Calculated properties

crystal, symmetry, method, theoretical VBM–CBM gap [eV]
Sr2IrGe, R3m, LDA, 0.00
PbGeSiN4, Imma, MS0, 0.51